First-principles data

According to GGA-PBEsol, Sn4AuIn4Cu [No. 5] (biaxial ε_∥ = -0.75%, (001) plane) (remark: doubtful) has a strain energy per atom of 0.956 meV atom⁻¹.
According to PET-OMAD-S+D3(BJ) (machine-learned potential), Ga3InN4 [No. 8] (biaxial ε_∥ = -3%, (100) plane) has a strain energy per atom of 25.08 meV atom⁻¹ and a mean in-plane normal stress in the tension-positive convention of -11.47 GPa.